At the r2SCAN with HSE06 band edges level, Ag at the Li position (AgLi) in trigonal LiNbO3 (at the chemical-potential limit giving the lowest formation energy, Δμ(Ag) = 0 eV, Δμ(Li) = -3.24 eV (elemental references)) (remark: not checked against measurements) shows a formation energy at the VBM for charge state +4 of -5.40 eV, a formation energy at the VBM for charge state +3 of -4.20 eV, a formation energy at the VBM for charge state +2 of -2.86 eV, a formation energy at the VBM for charge state +1 of -1.01 eV, a formation energy at the VBM for charge state 0 of 0.97 eV and a midgap formation energy of 0.97 eV. At the r²SCAN level, a Zn atom (with a share of the trapped electrons; neighbours O at 1.96, 2.02 and 2.10 Å; nearest metal Zn at 2.48 Å; 1.66 Å from the defect) at an O vacancy with one H 2.6 Å away (charge -1; as H on metal; the missing O was bonded to 1 Ga and 3 Zn; the metals nearest to the vacant site are Ga at 1.5 Å, Zn at 1.7 Å, Zn at 1.8 Å, Zn at 3.0 Å and Ga at 3.3 Å) in amorphous In-Ga-Zn oxide (In:Ga:Zn = 1:3:2) (remark: a learned potential made the glass; metals trap two of the electrons, and in HSE06 such forms are almost never as stable as charge +1) shows an increase in s-electron count within the atomic sphere relative to the same atom without the defect of 0.06. At the ωB97M-V/SMD//B3LYP-D4 level, the transition state in the aqueous cleavage of the Ga-O bond of Ga(OH)2(H2O)-OSn(OH)3 (a cluster model of an oxide of In, Ga, Zn or Sn, such as IGZO or ITO) by acid hydrolysis with H3O⁺ (3 further explicit waters, etchant at 1 mol/L, hydrolysis; at this point: Ga-O breaks and H transfer) shows a Ga-O Wiberg bond order (bond to the leaving group) of 0.15, an IAO partial charge of the central Ga of 1.34 e and an intrinsic atomic orbital (IAO) charge of the departing oxygen of -0.86 e. At the HISS + one-dimensional multiphonon theory with HSE06 coupling level, a Si–Nb defect pair (SiHf–NbHf) in monoclinic HfO2 (space group P21/c, no. 14) (spin magnetic moments of 1 and 2 μB in charge states 0 and -1, respectively, metastable in charge state 0) (remark: such values missed their lab check badly, and real capture can be far faster) shows a direct non-radiative multiphonon capture cross-section for electrons at room temperature, defect initially in charge state 0 of 9.9e-17 cm². According to ωB97X-D3(BJ), gaseous Pt(CH3)2CpI has a dipole moment μ of 5.00 D. At the rev-vdW-DF2 level, gaseous Al(C9H15N2)2(Me) (C9H15N2 has SMILES CC(C)(C)NCc1ccc[n-]1) (from the solid, SG P21/c, 8 formula units in the primitive cell) shows a dipole moment μ of 5.10 D, an average length of the Al–N bonds of 1.919 Å and an average length of the Al–C bonds of 1.961 Å. At the rev-vdW-DF2//r2SCAN+rVV10 level, the reaction Al* + 3 F* + CH3COOH(g) → Al vacancy + AlF2(CH3COO)(g) + HF(g) at a top Al atom (originally bonded to 6 F) on (01-12) surface of α-AlF3 at its hexacoordinate site (simulation cell with a 1.92 nm² cross-section parallel to the surface) (remark: r2SCAN+rVV10 missed its lab check on which materials etch) shows an overall reaction energy, normalized per atom removed of 4.41 eV. At the r²SCAN level, a Si interstitial (Si_i) in MoSi2 (space group I4/mmm, no. 139) (remark: this method missed its lab check on diffusion in compounds) shows a migration barrier in the basal plane of 0.36 eV. At the HSE06 ΔSCF level, a Hf atom (bonded to 5 O at 1.97 to 2.20 Å; 2.0 Å from the defect's centre; 1.8 Å into the monoclinic HfO2 from the interface) at an O vacancy (charge -2; 3.5 Å into the monoclinic HfO2 from the interface) in a stack of interface model of monoclinic HfO2(001) on a-SiO2 (remark: atoms' shifts narrowly missed their lab check; one small model of the interface; the frozen core made Hf's shifts 21% too large in test molecules) shows a Hf 4f core-level shift (CLS) referenced to the mean binding energy within the m-HfO2 in the absence of the defect of -2.68 eV. According to optB88-vdW on rev-vdW-DF2 geometries, an ordered monolayer of the amine C18H39N (R-NH2 → RNH2*, R = octadecyl) on (111) face of bare gold (coverage 3.92 molecules nm⁻², 2 per surface cell) (remark: not checked against measurements; noisy by about 0.05 eV; without the herringbone reconstruction) has a bare-substrate work function of 5.51 eV. At the r²SCAN level, an O atom (bonded to 1 Ga and 3 Zn; 2.84 Å from the defect) at interstitial H (charge -1; as a hydroxyl; nearest metals Zn at 2.3 Å, Zn at 2.4 Å, Zn at 2.5 Å, Ga at 2.5 Å and Zn at 2.7 Å) in amorphous Ga-Zn oxide (Ga:Zn = 1:5) (remark: not checked against measurements; a learned potential made the glass; metals trap two of the electrons, and in HSE06 such forms are almost never as stable as charge +1; includes a lasting rearrangement of the glass; without the cell's charged background, about 0.2 eV higher per unit of positive charge; with the core hole its sign may differ) shows an initial-state contribution to the O 1s binding energy shift from the average over O atoms in the defect-free film of 0.27 eV and an initial-state O 1s core-level binding energy shift relative to the same atom in the defect-free structure of -0.17 eV. According to rev-vdW-DF2, MoF6 adsorbed on bare Ta(110) (coverage 0.81 per nm², reacted: split into MoF4 (on Ta) and 2 × F (on Ta), 2 Mo-F bonds opened) (remark: the same calculation in r2SCAN+rVV10 missed its lab check; other products may be lower) has an energy of reactive adsorption from the gas phase, negative for exothermic adsorption of -7.05 eV. At the HSE06 level, a Pd interstitial defect (Pd_i) in cubic ZnSe (each chemical potential set to the energy per atom of the pure element) (remark: a lower state may be missing; a hybrid suits this metal reservoir poorly; not checked against measurements) shows a midgap formation energy of 1.26 eV, a most stable charge state with the Fermi level at midgap of 0.00 e, a formation energy at the VBM for charge state +1 of 0.43 eV and a formation energy at the VBM for charge state 0 of 1.26 eV. At the PBEsol on HSE06 geometries level, a H–F defect pair (H_i–F_O) in alpha-quartz GeO2 (charge +1, spin 1/2, about C1 symmetry, nucleus: Ge with 3 O at 1.76 to 1.94 Å, part of the defect and with the most spin) (remark: this charge is never the stable one) shows a ⁷³Ge quadrupolar coupling constant of -59.5 MHz and an atomic spin population (Voronoi partitioning) of 0.416 electrons. According to LDA, wurtzite AlN co-doped with Ca (8.33% of cation sites) and Ti (8.33% of cation sites) ((0001) film, biaxial strain ε = +3%, one Al40Ca4Ti4N48 quasirandom cell, lowest-lying unconstrained +P to −P path found, 48 f.u.) (remark: not checked against measurements) has a ferroelectric switching barrier of 59.3 meV per formula unit. According to rev-vdW-DF2, an ordered monolayer of the aminosilane C14H16F17NSi (O-H* + R-SiMe2(NMe2) → O-SiMe2R* + HNMe2, R = 1H,1H,2H,2H-perfluorodecyl) on hydroxylated α-Al2O3(1-102) with 4.1 μ1-OH and 4.1 bridging OH per nm² (coverage 2.74 molecules nm⁻², 2 per surface cell) (remark: not checked against measurements) has a reaction energy per molecule relative to the uncoated surface and gas-phase molecules (negative = favorable) of -1.40 eV and a monolayer formation energy per unit area from the uncoated surface and the gas (negative if favourable) of -3.8 eV/nm². At the LAK on r2SCAN geometries level, Ge-doped BP (F-43m, 3.12% of B sites substituted, 1.3×10²¹ cm⁻³) (periodically doped with neutral impurities, r2SCAN cell parameters from before doping, excluding SOC) (remark: the same calculation in HSE06 missed its lab check) shows a computed Δ(E_C − E_V) of the pristine host with the same density n of jellium-compensated electrons of -0.011 eV, an optical effective mass m*_opt of the dopant-free host with as many extra electrons and a uniform neutralizing background of 0.416 m_e and a bare plasma energy of the jellium-doped host at the same electron density of 2.11 eV. According to HSE06, a F–S defect pair (F_i–S_Si) in c-Si (charge 0, spin 1/2, about Cs symmetry, nucleus: Si with 4 Si at 2.36 to 2.37 Å, 5.88 Å from the atom with the most spin, mean of 3 alike) (remark: probably depends on the cell's size; sensitive to the k-mesh; the isotropic part lacks core polarization) has a smallest-magnitude principal value of the ²⁹Si hyperfine tensor of -19.9 MHz, a ²⁹Si principal hyperfine coupling constant (intermediate in magnitude) of -20.0 MHz and a largest-magnitude principal value of the ²⁹Si hyperfine tensor of -20.9 MHz. At the HSE06 on r2SCAN geometries level, an In atom (bonded to 5 O; 3.95 Å from the defect) at an O vacancy (charge +2; the missing O was bonded to 3 In and 1 Zn; nearest metals In at 2.3 Å, In at 2.3 Å, In at 2.4 Å, Zn at 2.8 Å and Zn at 3.3 Å) in amorphous InGaZnO_x (In/Ga/Zn molar ratio 2/1/3) (remark: such values missed their lab check, which had only other elements; a learned potential made the glass) shows a C_Q(¹¹⁵In) of 173 MHz. According to r²SCAN, B on Si's site at the Si core of the 90° Shockley partial in SiC (space group F-43m) (Burgers vector 1/6⟨112⟩, line along ⟨110⟩, glide plane (111), core structure: glide set, with the double-period reconstruction, one defect per 12.3 Å of line) has a distance between B and its closest neighboring atom at the core, charge +1 of 1.61 Å, a Löwdin charge on B at the dislocation core in charge state +1 of 0.17 e, a separation between the most favourable binding site and the centre of the dislocation core in charge state +1 of 3.2 Å and an excess Voronoi cell volume in the defect-free core at its preferred segregation site (charge state +1) of -3.2 %. At the PBEsol on HSE06 geometries level, a Zr–Ti defect pair (ZrAl–TiAl) in wurtzite AlN (-1 charge state, S = 1/2, symmetry close to Cs) (remark: the ground state is unsure) shows a spin population summed over all Al atoms of 0.19 electrons, a spin population summed over all N atoms of 0.25 electrons, a spin population summed over all Ti atoms of 0.28 electrons and a spin population summed over all Zr atoms of 0.28 electrons. According to r2SCAN with semicore states, an O atom (bonded to 1 Ga and 2 Zn at 1.84 to 1.94 Å) in amorphous InGaZnO_x (In/Ga/Zn molar ratio 1/3/6) (melt-quench model no. 6, without defects) (remark: such values missed their lab check; a learned potential made the glass) has an electric quadrupole coupling constant C_Q of the O-17 nucleus of 4.94 MHz. At the r2SCAN+rVV10//rev-vdW-DF2 level, the reaction CHCHCCHCHCHCCO* → CHCHCCHCHCHC* + CO* on Rh(100) (remark: not checked against measurements) shows a surface reaction energy ΔE, each adsorbate in its own cell of -0.75 eV. According to PW6B95-D3(BJ)//ωB97X-D3(BJ), Ta(CH3)3Cl2 + CH3 → Ta(CH2)(CH3)2Cl2 + CH4 (abstraction, gas phase) (remark: the same calculation in ωB97M-V missed its lab check on activation energies) has an activation enthalpy ΔH‡ at 298 K for the doublet pathway from isolated reactants of 27.6 kJ/mol. According to r2SCAN-D4//ωB97X-D3(BJ), the gas-phase dissociation Ni(vtms)(CO)3 → Ni(CO)3 + SiMe3(vinyl) (vtms: vinyltrimethylsilane) (remark: not checked against measurements) has a bond dissociation energy at 0 K of 0.99 eV. At the rev-vdW-DF2//r2SCAN+rVV10 level, the reaction HCl(g) → HCl(surface, split or whole) on GaN(10-10) terminated by one NH2 per top Ga and one H per top N, loaded with 4.1 HCl/nm² (simulation cell with a 0.99 nm² cross-section parallel to the surface) (remark: not checked against measurements) shows a coverage-averaged reaction energy, 0 → this coverage of -1.60 eV and a mean ΔE_rxn from 2.0 nm⁻² up to this coverage of -1.57 eV. According to harmonic transition-state theory on rev-vdW-DF2, the reaction Ru(acac)3* → Ru(CH3C(O)CHC(CH2)O)(acac)2* + H* on Ru(0001) precovered with 5.0 CH3 per nm² (1.59 nm² cell, acac: acetylacetonate) (remark: this method missed its lab check on clean surfaces' barriers; any barrier to entering the layer is left out; may be too fast, as any rise to the separated fragments isn't counted) has a base-10 logarithm of the reaction probability per incident gas molecule at 300 °C, if not blocked by the layer of -1.3. According to HSE06 at r2SCAN's lattice, a N–Cd defect pair (NP–CdIn) in ZB InP (trigonal C_3v center, charge q = -1) has an average distance between the defect N and its 3 neighbouring In atoms in a supercell of 64 lattice sites sampled at a single k-point of 2.204 Å. According to TASK, B on Si's site with added H near the interface of nitrided SiO2 on 4H-SiC(11-20) (1.9 Å from interface 1, 4H-SiC side) (remark: one site in one model; one charge is only metastable; the same calculation in HSE06 missed its lab check) has a defect level (+2/+1) above E_V of 4H-SiC of -0.44 eV, a defect level (+1/0) above E_V of 4H-SiC of -0.73 eV and a defect level (0/-1) above E_V of 4H-SiC of 3.34 eV. According to r2SCAN + T-matrix, a Fe interstitial defect (Fe_i) in B3 AlSb (defect charge +1, spin magnetic moment 3 μ_B) (remark: not checked against measurements; the defect's scattering is probably a little low; a charged defect's resonance can depend on the cell's size; leaves out scattering by the defect's spin or reorientation) has a minimum resonant phonon-scattering frequency, sharp or broad, from the phase shifts δ(ω) of 2.6 THz. At the r²SCAN level, Pt on C's site in Si2CN4 (space group Aea2) (remark: the spin is unsure) shows a number of unpaired electrons in the +1 charge state of 1, a number of unpaired electrons in the 0 charge state of 0.0, a number of unpaired electrons in the -1 charge state of 1, a number of unpaired electrons in the -2 charge state of 2, a number of unpaired electrons in the -3 charge state of 1 and a number of unpaired electrons in the -4 charge state of 0.0. At the PBE0-D3(BJ)/SMD//B3LYP-D4 level, Si-O bond breaking by H3PO4(aq) plus H3O⁺(aq) in SiO2 modeled as a Si(OH)2F-OSiH3 cluster (3 additional explicit water molecules, 1 M preassociated etchant, associative pathway) (remark: this method missed its lab check; in ωB97M-V/SMD it lies below a neighboring minimum, so is no barrier from that side) shows a Gibbs free energy of TS2 (2 H transfers) relative to the separated reactants at 25 °C of 59.2 kJ/mol and a Gibbs free energy of TS3 (Si-O bond cleavage) relative to the separated reactants at 25 °C of 67.8 kJ/mol.